Computed values

compound	symmetry	theory	total magnetic moment per atom [μB/atom]
K3Pt4In4	I-43m	DFT (r2SCAN)	0.00